Compound  System  Functional  Remark  Result
C on Si's site near the interface of nitrided SiO2 on 4H-SiC(11-20)  2.3 Å into the 4H-SiC from interface 2, at a site bonded to 3 C + 1 N  HSE06 hybrid DFT  one site in one model; one charge is only metastable; this method missed its lab check  E(0/-1) − EV, with EV of amorphous SiO2 5.88 eV; E_CBM(a-SiO2) − ε(0/-1) 1.59 eV; E(-1/-2) − EV in terms of the 4H-SiC valence band edge 3.34 eV; -1/-2 transition level below the CBM of 4H-SiC -0.20 eV; E(-1/-2) − EV, with EV of amorphous SiO2 5.93 eV; E_CBM(a-SiO2) − ε(-1/-2) 1.54 eV
a regular Si atom (as a self-trapping site) near the interface of monoclinic HfO2(001) on amorphous SiO2  0.6 Å into the amorphous SiO2 from interface 1, at a site bonded to 4 O  HSE06 hybrid DFT  one site in one model; a metastable level; the carrier is trapped on other atoms nearby; this method missed its lab check  E(+1/0) − EV, with EV of amorphous SiO2 1.51 eV; E_CBM(a-SiO2) − ε(+1/0) 5.97 eV; E(0/-1) − Ev, m-HfO2 5.68 eV; energy of the monoclinic HfO2 CBM above the (0/-1) defect transition level 0.01 eV; E(0/-1) − EV, with EV of amorphous SiO2 6.22 eV; E_CBM(a-SiO2) − ε(0/-1) 1.25 eV